Simulation summary

| compound | system | method | remark | result |
|---|---|---|---|---|
| hydroxylated α-cristobalite SiO2(101) with 4.9 single silanols per nm² | reaction O-SiH2Me* + O3 → O-SiH2(OOOMe)* (oxidant's insertion; following O-H* + SiH3Me → O-SiH2Me* + H2; the grafted Si is bonded to one O of the surface), lateral cell area of 1.63 nm² | transition-state theory on HSE06-D3(BJ)//r²SCAN+rVV10 | not checked against measurements; a lower path may exist; one determinant describes ozone poorly | log10 of the rate constant in s⁻¹ from the adsorbed state at 300 °C 2.5; log10 of the rate constant in s⁻¹ from the adsorbed state at 400 °C 3.8 |
| NH2/NH-terminated β-Si3N4(0001) (6.0 NH2/nm², 6.0 NH/nm²) | etch step (*N)2(*NH)Si(OH) + HF(g) + H2O(g) → (*N)2SiF(OH)···*NH2 + H2O(g) (HF adding across the Si-N back bond (to *NH), with H2O as the proton's relay), 1.50 nm² slab model | transition-state theory on HSE06-D3(BJ)//r²SCAN+rVV10 | r2SCAN+rVV10 missed its lab check on barriers; a proton is already shared or passed in the adsorbed state; the products lie above the transition state | log10 of the rate constant in s⁻¹ for reaction from the adsorbed state at 25 °C -9.3; log10 of the rate constant in s⁻¹ for reaction from the adsorbed state at 250 °C -0.3; log10 of the rate constant in s⁻¹ for reaction from the adsorbed state at 600 °C 4.5 |
| hydroxylated α-Al2O3(0001), with 15.3 bridging OH per nm² | reaction O-AlMe(OiPr)* + N2O → O-Al(OMe)(OiPr)* + N2 (oxidant's insertion; following O-H* + AlMe2(OiPr) → O-AlMe(OiPr)* + CH4; the grafted Al is bonded to one O and one OH of the surface), lateral cell size 1.37 nm² | transition-state theory on HSE06-D3(BJ)//r²SCAN+rVV10 | not checked against measurements | log10 of the rate constant (s⁻¹) for reaction from the adsorbed state at 300 °C -4.3; log10 of the rate constant (s⁻¹) for reaction from the adsorbed state at 400 °C -2.0 |
| (2×1)-reconstructed Si(001) slab with the remaining surface sites capped by H atoms | reaction CH3* + H* → CH4(g) (recombinative desorption) at facing atoms of two dimer rows (Si-CH3 and Si-H), lateral cell size 2.36 nm² | transition-state theory on RPBE//r²SCAN+rVV10 | r2SCAN+rVV10 missed its lab check on barriers | common logarithm of the barrier-crossing rate coefficient in s⁻¹ at 400 °C -8.2; common logarithm of the barrier-crossing rate coefficient in s⁻¹ at 600 °C -3.4; common logarithm of the barrier-crossing rate coefficient in s⁻¹ at 800 °C -0.4; common logarithm of the barrier-crossing rate coefficient in s⁻¹ at 1000 °C 1.7 |
| (2×1) Ge(100) with one bromine atom chemisorbed on each atom of the surface dimers | etch step (*Ge)2GeBr2 → the surface without it + GeBr2(g) (GeBr2 leaving; once the site has reacted with 1 Br2), 1.28 nm² slab model | transition-state theory on HSE06-D3(BJ)//r²SCAN+rVV10 | r2SCAN+rVV10 missed its lab check on barriers; a lower path may exist; includes the strain of a crowded layer; one ligand starts as a bridge to another atom; other bonds change too | log₁₀[k(25 °C)/s⁻¹] for the barrier-crossing step 1.6; log₁₀[k(250 °C)/s⁻¹] for the barrier-crossing step 6.4; log₁₀[k(600 °C)/s⁻¹] for the barrier-crossing step 9.0 |
| dimerized Si0.5Ge0.5(100)-(2×1) with all dimer atoms singly capped by hydrogen | etch step (*Ge)SiH3 + *Ge-H → *Ge + *Ge + SiH4(g) (SiH4 leaving, with a neighbour's H; once the site has reacted with 2 H2), surface Si with pre-reaction bonds to H of 1.48, 1.48 and 1.49 Å and to Ge of 2.39 Å, of which the 2.39 Å one breaks, lateral cell area 1.22 nm² | transition-state theory on r²SCAN+rVV10 | this method missed its lab check on barriers; one random arrangement of the alloy | log₁₀[k(25 °C)/s⁻¹] for the barrier-crossing step -11.5; log₁₀[k(250 °C)/s⁻¹] for the barrier-crossing step -0.6; log₁₀[k(600 °C)/s⁻¹] for the barrier-crossing step 5.3 |